First-principles data

When triclinic BeAl2B28 (beryllium aluminum boride) (No. 1) is calculated with r2SCAN, the electron density of states mass is 1.4 m_e, the effective density of conduction states at 300 K is 4e+19 per cm³, the distance to the next conduction band is 0.41 eV, the hole mass is 0.80 m_e, the hole density of states mass is 1.1 m_e and the effective density of valence states at 300 K is 2.8e+19 per cm³. When Fe2RuGe (Pmmm) is calculated with r2SCAN, the states at the Fermi level is 0.46 per eV per atom.